Compound & Case & Theory & Remark & Result \\
\hline
surface reaction Al(CH$_3$)$_2$_ads → Al(CH$_3$)_ads + CH$_3$_ads over Rh(100) & - & r2SCAN+rVV10//rev-vdW-DF2 & the same calculation in rev-vdW-DF2 missed its lab check; the saddle is mainly another motion than the bond's breaking & E$_a$ from the adsorbed reactant 0.06 eV \\
reaction CN* → C* + N* on Ir(211) precovered with 3.7 CHC per nm² & 1.09 nm² cell & rev-vdW-DF2 & this method missed its lab check on clean surfaces' barriers; the barrier may be far too high, as the path may not begin at the reactant's lowest pose; the layer rearranges into a higher form than its reference, and a lower one may exist; the search may have missed a lower arrangement of the layer & E$_a$ from the adsorbed reactant 2.06 eV; E$_a$ of the reverse step, with the products adsorbed apart as the reference 1.48 eV; transition-state destabilisation relative to the clean surface, both energies referenced to the gas (positive = less stable) 1.38 eV \\
the reaction Ru(acac)2(CO)2* → Ru(acac)2(CO)* + CO* on Ru(0001) precovered with 4.4 C2H5 per nm² & 1.59 nm² cell, acac: acetylacetonate & RPBE//rev-vdW-DF2 & the layer rearranges into a higher form than its reference, and a lower one may exist; the search may have missed a lower arrangement of the layer; the reactant is unbound in this method, so this means little & E$_a$ from the adsorbed reactant 0.55 eV \\
loss of one H atom from adsorbed HCOOH to the Mo(110) surface, leaving COOH* and H*, at a CO precoverage of 7.1 per nm² & 1.12 nm² cell & RPBE//rev-vdW-DF2 & the barrier may be too high, as the path starts above the reactants' lowest state & E$_a$ from the adsorbed reactant 0.04 eV; E$_a$ of the reverse step, with the products adsorbed apart as the reference 0.75 eV; transition-state destabilisation relative to the clean surface, both energies referenced to the gas (positive = less stable) 0.22 eV \\